First-principles data

## MFM capacitor at 0 V (ferroelectric: tetragonal P4mm BaTiO<sub>3</sub> (001), both electrodes: V (001)), 16 cation planes thick, ending in TiO2 below and BaO above, bcc V strained to fit the film, abrupt single-domain model, polarized away from the top interface
r²SCAN+rVV10 results
remark: the same calculation in HSE06 missed its lab check; the electrode is strained by up to 5.9%; carriers spilled into the film in r2SCAN+rVV10, so barriers and fields reflect a pinned band edge, not the interface
Φ<sub>n</sub> (P pointing away from the interface): -0.39 eV
electron injection barrier at the electrode to which the polarization points: -0.04 eV
E<sub>F</sub> − E<sub>V</sub> at the interface that the polarisation points away from: 2.61 eV
p-type Schottky barrier with polarisation pointing towards the interface: 2.26 eV

## ferroelectric Pca2_1 Hf<sub>0.5</sub>Zr<sub>0.5</sub>O<sub>2</sub>(111) film sandwiched between Ru(0001) electrodes under short-circuit conditions, 6 cation planes thick, ordered alloy, hcp Ru strained to fit the film, abrupt single-domain model, polarization counted from cubic fluorite, with W in place of all the outermost cations and 1 O added for each outermost cation at its top interface, polarized away from the top interface
PBEsol with a finer k-mesh on r²SCAN+rVV10 geometries results
remark: the same calculation in HSE06 missed its lab check; the film became distorted at an interface
Φ<sub>n</sub> (P pointing away from the interface): 1.51 eV
electron injection barrier at the electrode to which the polarization points: 1.71 eV
E<sub>F</sub> − E<sub>V</sub> at the interface that the polarisation points away from: 2.45 eV
p-type Schottky barrier with polarisation pointing towards the interface: 2.25 eV

## a shorted capacitor of tetragonal (P4mm) BaTiO3 (001) between Fe(001) electrodes, 17 cation planes thick, ending in TiO2, bcc Fe strained to fit the film, abrupt single-domain model
RPBE on r²SCAN+rVV10 geometries results
remark: the same calculation in HSE06 missed its lab check; carriers spilled into the film in r2SCAN+rVV10, so barriers and fields reflect a pinned band edge, not the interface
Φ<sub>n</sub> (P pointing away from the interface): 0.07 eV
electron injection barrier at the electrode to which the polarization points: -0.21 eV
E<sub>F</sub> − E<sub>V</sub> at the interface that the polarisation points away from: 1.83 eV
p-type Schottky barrier with polarisation pointing towards the interface: 2.11 eV

## a shorted capacitor of polar (Pca21) HfO2 (001) between Re(0001) electrodes, 8 cation planes thick, hcp Re strained to fit the film, abrupt single-domain model, polarization counted from cubic fluorite
TASK on r²SCAN+rVV10 geometries results
remark: the same calculation in HSE06 missed its lab check; the electrode is strained by up to 5.3%
Φ<sub>n</sub> (P pointing away from the interface): 2.01 eV
electron injection barrier at the electrode to which the polarization points: 3.18 eV
E<sub>F</sub> − E<sub>V</sub> at the interface that the polarisation points away from: 3.90 eV
p-type Schottky barrier with polarisation pointing towards the interface: 2.74 eV

## ferroelectric Pca2_1 Hf<sub>0.5</sub>Zr<sub>0.5</sub>O<sub>2</sub>(001) film sandwiched between Mo(110) electrodes under short-circuit conditions, 8 cation planes thick, ordered alloy, bcc Mo strained to fit the film, abrupt single-domain model, polarization counted from cubic fluorite, with 1/2 O removed and 1/2 N added for each outermost cation at its top interface, polarized toward the top interface
HSE06 band edges on the r²SCAN+rVV10 line-up results
remark: this method missed its lab check
Φ<sub>n</sub> (P pointing away from the interface): 2.04 eV
electron injection barrier at the electrode to which the polarization points: 1.76 eV
E<sub>F</sub> − E<sub>V</sub> at the interface that the polarisation points away from: 3.74 eV
p-type Schottky barrier with polarisation pointing towards the interface: 4.02 eV

## short-circuited Ag(111)/wurtzite GaN(0001)/Ag(111) capacitor, idealized single-domain stack with sharp interfaces, film of 8 cation planes, its in-plane lattice imposed on cubic close-packed Ag
LDA on r²SCAN+rVV10 geometries results
remark: the same calculation in HSE06 missed its lab check; in GaN, electron barriers came out too high and hole barriers too low
Φ<sub>n</sub> (P pointing away from the interface): 1.60 eV
electron injection barrier at the electrode to which the polarization points: 0.80 eV
E<sub>F</sub> − E<sub>V</sub> at the interface that the polarisation points away from: 0.40 eV
p-type Schottky barrier with polarisation pointing towards the interface: 1.20 eV

## a shorted capacitor of tetragonal (P4mm) PbTiO3 (001) between Pt(001) electrodes, 17 cation planes thick, ending in TiO2, fcc Pt strained to fit the film, abrupt single-domain model, with Zr in place of all the outermost cations at its top interface, polarized toward the top interface
TASK on r²SCAN+rVV10 geometries results
remark: the same calculation in HSE06 missed its lab check; a band edge is near the Fermi level in r2SCAN+rVV10, so carriers may spill into the film
Φ<sub>n</sub> (P pointing away from the interface): 1.33 eV
electron injection barrier at the electrode to which the polarization points: 2.06 eV
E<sub>F</sub> − E<sub>V</sub> at the interface that the polarisation points away from: 1.25 eV
p-type Schottky barrier with polarisation pointing towards the interface: 0.51 eV

## short-circuited Pt(110)/wurtzite AlN(0001)/Pt(110) capacitor, idealized single-domain stack with sharp interfaces, film of 8 cation planes, its in-plane lattice imposed on cubic close-packed Pt
HSE06 band edges on the r²SCAN+rVV10 line-up results
remark: this method missed its lab check; an electrode reconstructed
Φ<sub>n</sub> (P pointing away from the interface): 3.66 eV
electron injection barrier at the electrode to which the polarization points: 3.50 eV
E<sub>F</sub> − E<sub>V</sub> at the interface that the polarisation points away from: 2.01 eV
p-type Schottky barrier with polarisation pointing towards the interface: 2.16 eV

## a shorted capacitor of wurtzite Al0.67Sc0.33N (0001) between Al(111) electrodes, 16 cation planes thick, ordered alloy with zigzag chains of the rarer cation, fcc Al strained to fit the film, abrupt single-domain model
TASK on r²SCAN+rVV10 geometries results
remark: the same calculation in HSE06 missed its lab check; an electrode reconstructed
Φ<sub>n</sub> (P pointing away from the interface): 1.22 eV
electron injection barrier at the electrode to which the polarization points: 1.47 eV
E<sub>F</sub> − E<sub>V</sub> at the interface that the polarisation points away from: 2.74 eV
p-type Schottky barrier with polarisation pointing towards the interface: 2.49 eV

## zero-bias junction of w-Al<sub>0.67</sub>Sc<sub>0.33</sub>N(0001) with Zr-terminated ZrN(111) on both sides, monodomain ordered-alloy ferroelectric (zigzag minority-cation chains) 8 cation layers thick, B1 ZrN constrained to its in-plane lattice, abrupt interfaces
PBEsol in Quantum ESPRESSO on r²SCAN+rVV10 geometries results
remark: the same calculation in HSE06 missed its lab check; a band edge may be pinned at the Fermi level
Φ<sub>n</sub> (P pointing away from the interface): 0.62 eV
electron injection barrier at the electrode to which the polarization points: 0.23 eV
E<sub>F</sub> − E<sub>V</sub> at the interface that the polarisation points away from: 2.11 eV
p-type Schottky barrier with polarisation pointing towards the interface: 2.50 eV

## short-circuited Pt(111)/wurtzite Al<sub>0.67</sub>Sc<sub>0.33</sub>N(0001)/Pt(111) capacitor, 8 cation planes thick, ordered alloy with zigzag chains of the rarer cation, fcc Pt strained to fit the film, single domain, with 1 N added for each outermost cation at its top interface, polarized toward the top interface
HSE06 band edges on the r²SCAN+rVV10 line-up results
remark: this method missed its lab check
Φ<sub>n</sub> (P pointing away from the interface): 2.10 eV
electron injection barrier at the electrode to which the polarization points: 2.08 eV
E<sub>F</sub> − E<sub>V</sub> at the interface that the polarisation points away from: 2.05 eV
p-type Schottky barrier with polarisation pointing towards the interface: 2.06 eV

## orthorhombic (Pca2_1) HfO<sub>2</sub>(111) ferroelectric capacitor with N-terminated WN(0001) electrodes at zero bias, film: 6 cation layers, single domain, electrodes: NiAs-type WN strained to film, interfaces: abrupt, polarization reference: cubic fluorite
TASK on r²SCAN+rVV10 geometries results
remark: the same calculation in HSE06 missed its lab check; the electrode is strained by up to 5.0%; an electrode reconstructed
Φ<sub>n</sub> (P pointing away from the interface): 2.69 eV
electron injection barrier at the electrode to which the polarization points: 3.57 eV
E<sub>F</sub> − E<sub>V</sub> at the interface that the polarisation points away from: 3.13 eV
p-type Schottky barrier with polarisation pointing towards the interface: 2.24 eV

## MFM capacitor at 0 V (ferroelectric: tetragonal P4mm BaTiO<sub>3</sub> (001), both electrodes: Pd (001)), 16 cation-containing layers, TiO<sub>2</sub>/BaO lower/upper terminations, face-centred cubic Pd strained into registry with the film, atomically abrupt, monodomain, after spontaneous down-to-up polarization reversal
PBEsol on r²SCAN+rVV10 geometries results
remark: the same calculation in HSE06 missed its lab check
Φ<sub>n</sub> (P pointing away from the interface): 0.43 eV
electron injection barrier at the electrode to which the polarization points: 0.58 eV
E<sub>F</sub> − E<sub>V</sub> at the interface that the polarisation points away from: 1.40 eV
p-type Schottky barrier with polarisation pointing towards the interface: 1.24 eV

## a shorted capacitor of tetragonal (P4mm) BaTiO3 (001) between SrO-ended SrMoO3(001) electrodes, 17 cation planes thick, ending in TiO2, cubic perovskite SrMoO3 strained to fit the film, abrupt single-domain model
LDA on r²SCAN+rVV10 geometries results
remark: the same calculation in HSE06 missed its lab check; carriers spilled into the film in r2SCAN+rVV10, so barriers and fields reflect a pinned band edge, not the interface
Φ<sub>n</sub> (P pointing away from the interface): 0.09 eV
electron injection barrier at the electrode to which the polarization points: -0.31 eV
E<sub>F</sub> − E<sub>V</sub> at the interface that the polarisation points away from: 1.67 eV
p-type Schottky barrier with polarisation pointing towards the interface: 2.07 eV

## short-circuited thin-film capacitor of (001)-oriented P4mm PbTiO<sub>3</sub> contacted by the SrO planes of two SrRuO<sub>3</sub>(001) electrodes, 21 cation planes with TiO<sub>2</sub> outermost, SrRuO<sub>3</sub> (Pm-3m perovskite) strained to the film's in-plane cell, sharp-interface monodomain model
r²SCAN+rVV10 results
remark: the same calculation in HSE06 missed its lab check; sensitive to spin; carriers spilled into the film in r2SCAN+rVV10, so barriers and fields reflect a pinned band edge, not the interface
Φ<sub>n</sub> (P pointing away from the interface): 1.59 eV
electron injection barrier at the electrode to which the polarization points: -0.18 eV
E<sub>F</sub> − E<sub>V</sub> at the interface that the polarisation points away from: 0.35 eV
p-type Schottky barrier with polarisation pointing towards the interface: 2.12 eV

## ferroelectric Pca2_1 ZrO<sub>2</sub>(001) film sandwiched between Ru(0001) electrodes under short-circuit conditions, thickness 8 cation layers, hcp-Ru strained to the film's in-plane lattice, single domain, abrupt interfaces, cubic fluorite as the polarization reference
HSE06 band edges on the r²SCAN+rVV10 line-up results
remark: this method missed its lab check; the electrode is strained by up to 5.5%
Φ<sub>n</sub> (P pointing away from the interface): 2.39 eV
electron injection barrier at the electrode to which the polarization points: 2.59 eV
E<sub>F</sub> − E<sub>V</sub> at the interface that the polarisation points away from: 3.16 eV
p-type Schottky barrier with polarisation pointing towards the interface: 2.96 eV

## short-circuited thin-film capacitor of (001)-oriented P4mm BaTiO<sub>3</sub> contacted by the RuO<sub>2</sub> planes of two SrRuO<sub>3</sub>(001) electrodes, 13 cation planes with BaO outermost, SrRuO<sub>3</sub> (Pm-3m perovskite) strained to the film's in-plane cell, sharp-interface monodomain model
PBEsol on r²SCAN+rVV10 geometries results
remark: the same calculation in HSE06 missed its lab check; sensitive to spin; a band edge may be pinned at the Fermi level
Φ<sub>n</sub> (P pointing away from the interface): 0.69 eV
electron injection barrier at the electrode to which the polarization points: 0.19 eV
E<sub>F</sub> − E<sub>V</sub> at the interface that the polarisation points away from: 1.11 eV
p-type Schottky barrier with polarisation pointing towards the interface: 1.60 eV

## MFM capacitor at 0 V (ferroelectric: tetragonal P4mm BaTiO<sub>3</sub> (001), both electrodes: Pt (001)), 16 cation planes thick, ending in TiO2 below and BaO above, fcc Pt strained to fit the film, abrupt single-domain model, polarized toward the top interface
r²SCAN+rVV10 results
remark: the same calculation in HSE06 missed its lab check
Φ<sub>n</sub> (P pointing away from the interface): 0.46 eV
electron injection barrier at the electrode to which the polarization points: 1.07 eV
E<sub>F</sub> − E<sub>V</sub> at the interface that the polarisation points away from: 1.77 eV
p-type Schottky barrier with polarisation pointing towards the interface: 1.17 eV

## short-circuited thin-film capacitor of (001)-oriented P4mm PbZr<sub>0.5</sub>Ti<sub>0.5</sub>O<sub>3</sub> contacted by the IrO<sub>2</sub> planes of two SrIrO<sub>3</sub>(001) electrodes, 17 cation planes thick, ending in PbO, ordered alloy, cubic perovskite SrIrO3 strained to fit the film, abrupt single-domain model
RPBE on r²SCAN+rVV10 geometries results
remark: the same calculation in HSE06 missed its lab check; sensitive to spin
Φ<sub>n</sub> (P pointing away from the interface): 1.69 eV
electron injection barrier at the electrode to which the polarization points: 0.54 eV
E<sub>F</sub> − E<sub>V</sub> at the interface that the polarisation points away from: 0.81 eV
p-type Schottky barrier with polarisation pointing towards the interface: 1.96 eV

## zero-bias junction of w-Zn<sub>0.67</sub>Mg<sub>0.33</sub>O(0001) with Ti-terminated TiN(111) on both sides, 8 cation layers thick, ordered alloy with zigzag minority-cation chains, rock-salt TiN strained to match the film, single domain
HSE06 band edges on the r²SCAN+rVV10 line-up results
remark: this method missed its lab check; the electrode is strained by up to 6.1%; an interface reacted; carriers spilled into the film in r2SCAN+rVV10, so barriers and fields reflect a pinned band edge, not the interface
Φ<sub>n</sub> (P pointing away from the interface): -0.82 eV
electron injection barrier at the electrode to which the polarization points: 0.79 eV
E<sub>F</sub> − E<sub>V</sub> at the interface that the polarisation points away from: 4.25 eV
p-type Schottky barrier with polarisation pointing towards the interface: 2.64 eV

## orthorhombic (Pca2_1) Hf<sub>0.5</sub>Zr<sub>0.5</sub>O<sub>2</sub>(001) ferroelectric capacitor with Ti-terminated TiN(111) electrodes at zero bias, 8 cation planes thick, ordered alloy, rock-salt TiN strained to fit the film, abrupt single-domain model, polarization counted from cubic fluorite, with 1 O removed for each outermost cation at its top interface, polarized away from the top interface
LDA on r²SCAN+rVV10 geometries results
remark: the same calculation in HSE06 missed its lab check; the film became distorted at an interface
Φ<sub>n</sub> (P pointing away from the interface): 0.86 eV
electron injection barrier at the electrode to which the polarization points: 0.42 eV
E<sub>F</sub> − E<sub>V</sub> at the interface that the polarisation points away from: 3.10 eV
p-type Schottky barrier with polarisation pointing towards the interface: 3.54 eV

## a shorted capacitor of wurtzite AlN (0001) between Al(111) electrodes, 10 cation planes thick, fcc Al strained to fit the film, abrupt single-domain model
r²SCAN+rVV10 results
remark: the same calculation in HSE06 missed its lab check; an electrode reconstructed
Φ<sub>n</sub> (P pointing away from the interface): 2.25 eV
electron injection barrier at the electrode to which the polarization points: 2.33 eV
E<sub>F</sub> − E<sub>V</sub> at the interface that the polarisation points away from: 2.68 eV
p-type Schottky barrier with polarisation pointing towards the interface: 2.59 eV

## short-circuited Al(111)/wurtzite Zn<sub>0.67</sub>Mg<sub>0.33</sub>O(0001)/Al(111) capacitor, 8 cation planes thick, ordered alloy with zigzag chains of the rarer cation, fcc Al strained to fit the film, single domain
PBEsol with a finer k-mesh on r²SCAN+rVV10 geometries results
remark: the same calculation in HSE06 missed its lab check; an electrode reconstructed; an interface reacted; carriers spilled into the film in r2SCAN+rVV10, so barriers and fields reflect a pinned band edge, not the interface
Φ<sub>n</sub> (P pointing away from the interface): -0.43 eV
electron injection barrier at the electrode to which the polarization points: -0.44 eV
E<sub>F</sub> − E<sub>V</sub> at the interface that the polarisation points away from: 2.04 eV
p-type Schottky barrier with polarisation pointing towards the interface: 2.05 eV

## short-circuited thin-film capacitor of (001)-oriented P4mm PbZr<sub>0.5</sub>Ti<sub>0.5</sub>O<sub>3</sub> contacted by the VO<sub>2</sub> planes of two SrVO<sub>3</sub>(001) electrodes, 17 cation planes thick, ending in PbO, ordered alloy, cubic perovskite SrVO3 strained to fit the film, abrupt single-domain model
spin-polarized r²SCAN+rVV10 on geometries relaxed without spin results
remark: the same calculation in HSE06 missed its lab check; sensitive to spin; a band edge is near the Fermi level in r2SCAN+rVV10, so carriers may spill into the film
Φ<sub>n</sub> (P pointing away from the interface): 1.56 eV
electron injection barrier at the electrode to which the polarization points: 0.49 eV
E<sub>F</sub> − E<sub>V</sub> at the interface that the polarisation points away from: 1.25 eV
p-type Schottky barrier with polarisation pointing towards the interface: 2.32 eV